{"formula": "As1 Ca1 Cd1 P1 Sr1", "sg": "Cmc21, No. 36", "xc": "DFT-PBEsol", "remark": "doubtful", "mean electronic relative permittivity": 10.39, "long-wavelength refractive index (mean over directions)": 3.224}